## SnGa4Ba4Se12 (space group P-421c)
optB86b-vdW results
ΔHf: -1.21 eV per atom

## rock-salt ThS
MS2 results
ΔHf: -1.89 eV per atom
observed: formation enthalpy -395.4 kJ/mol (298.15 K)